compound; space group; system; functional; remark; result
CsRbAuP(110) surface; Ama2; t_film = 12.2 Å; r2SCAN; -; "mean nearest-neighbor separation 2.909 Å; vertical distance between the film's topmost and bottommost nuclei 13.61 Å; minimum atomic pair distance r_min 2.337 Å"
ScHf2N3(10-10) surface; P-3m1; t_film = 11.0 Å; HSE06; -; work function 4.23 eV
HfTi2SiO8(010) surface; Imm2; t_film = 9.7 Å; HSE06; -; theoretical Eg 2.80 eV
Al5P3AsSb; R3m; -; MACE-MPA-0 (machine-learned potential); -; "elastic modulus C44 32.75 GPa; ν (Hill average) 0.309; Vickers hardness (empirical model) 5.436 GPa; longitudinal sound velocity vl (polycrystalline) 6.478 km s⁻¹; shear sound speed (polycrystalline) 3.406 km s⁻¹; Debye temperature derived from elastic moduli 400.4 K"
Ti5GaSb2(101) surface; I4/mcm; t_film = 9.2 Å; PET-OMat-S (machine-learned potential); -; γ_surf 1.39 J m⁻²
CoFe(110) surface; Pm-3m; t_film = 7.9 Å; PBEsol+DMFT; -; "largest long-lived d-shell local moment in the paramagnetic state 2.612 μB; instantaneous d-shell moment (maximum over sites) 2.804 μB"
HfGe2SiO8; C2/m; neutral Si antisite on the Ge site (Si_Ge), cell size N_atoms = 24; HSE06; -; "average nearest-neighbor outward relaxation at the defect site -0.065 Å; greatest distance moved by any host atom 0.087 Å"
Nb2Pd9Zn; P4/mmm; neutral vacant Pd site (Vac_Pd) (site 2 of 4), cell size N_atoms = 24; r2SCAN; doubtful: the average over energy may be far from the value at the Fermi level itself, and can even change the other way; N(E) within ~0.4 eV of EF 0.484 states/eV per atom
In4Al4As3Sb5; Cm; neutral Sb-on-As antisite (site 1 of 2), 32-atom cell, from the pure elements; PBEsol; -; formation energy E_f 0.45 eV
Lu6IrTe2; P-62m; -; PBEsol; -; enthalpy of formation -0.82 eV/atom
Cd2Zn3S4Se; I-4m2; (100) surface, 7.9 Å film; PBEsol; -; γ_surf 0.44 J m⁻²
V4NiGaC2; P-6m2; Ga-site Sn (Sn_Ga), 1-in-4 replacement; r2SCAN; -; ΔE_sub 0.91 eV
Y2ScIn2; P4/mbm; -; LDA; doubtful: it includes the strain energy of another functional's geometry; enthalpy of formation -0.44 eV/atom
Ti3Sb(311) surface; Pm-3m; t_film = 12.4 Å; SG4; -; N(E) within ~0.2 eV of EF 1.278 states/eV per atom
Mg8Ru4AlIn3; Imm2; -; r2SCAN; -; average distance from Al to its 3 nearest neighbors 2.546 Å
SrSc4Zn5; -; thin film exposing the (110) face, slab thickness of about 7 Å, indexed in the ordered cell, Sr atoms nearest the surface replaced with Ca; PBEsol; -; work function 3.75 eV
NbW3Se6Te2; P3m1; Te-site As (As_Te) (site 1 of 2), 1-in-6 replacement; r2SCAN; doubtful: it includes the strain energy of another functional's geometry; ΔE_sub 0.59 eV
W3Ta3Al2; Pmm2; -; HSE06; -; V/N 16.2 A^3/atom
β-lithium iron(II) phosphate; -; -; r2SCAN; -; "lattice constant a 5.601 Å; b 8.215 Å; lattice parameter c 6.127 Å"
MnFe3Ni(11-20) surface; R3m; t_film = 6.1 Å; PBEsol; doubtful; "N(E) within ~0.2 eV of EF 1.258 states/eV per atom; spin polarization near EF -22.26 %; highest spin magnetic moment among all atomic sites 3.268 μB"
Ti3TaGa2C2; P3m1; -; r2SCAN; -; V/N 13.7 A^3/atom
AuAg2GeSe4; I-4; Ag-site Sb (Sb_Ag) (site 2 of 2), 1-in-8 replacement; r2SCAN; -; N(E) within ~0.4 eV of EF 0.434 states/eV per atom
W2MoReS8; Imm2; -; GFN1-xTB (tight binding); doubtful: it relaxed to a cell whose proportions differ from the given one's by over 8%; N(E) within ~0.4 eV of EF 0.230 states/eV per atom
Ti4Pt4GeSi3; R3m; neutral Pt-on-Ti antisite (site 1 of 4), 36-atom cell; r²SCAN+rVV10; -; "theoretical largest eigenvalue gap in the neighborhood of the Fermi level 0.389 eV; theoretical energy of the lowest unoccupied state relative to the highest occupied state 0.267 eV"
Rb2KRhCl6; P-3m1; -; PBEsol; -; bulk elastic modulus 9 GPa
ScAg2Zn; Cmcm; -; r2SCAN; -; V/N 17.7 A^3/atom
LaYSbO2(100) surface; I4mm; t_film = 7.8 Å; r2SCAN; -; "mean nearest-neighbor separation 2.346 Å; vertical distance between the film's topmost and bottommost nuclei 5.993 Å; minimum atomic pair distance r_min 2.100 Å"
MgNi2In; -; thin film exposing the (10-10) face, around 11 Å in thickness, indices relative to the ordered structure's axes; LDA; -; theoretical Eg 0.00 eV
Pb2CdTeSe2; C2; -; PET-OMAD-S (machine-learned potential); -; V/N 28.1 A^3/atom
SrCoSi; P4/nmm; (100) surface, 5.8 Å film; r2SCAN; -; γ_surf 1.19 J m⁻²
MnAu2Ga; Fm-3m; Ga-site Ge (Ge_Ga), 1-in-8 replacement; BEEF-vdW; -; ΔE_sub 0.50 eV
Ru6Pt; C2/m; -; vdW-DF; doubtful: it includes the strain energy of another functional's geometry; enthalpy of formation 0.14 eV/atom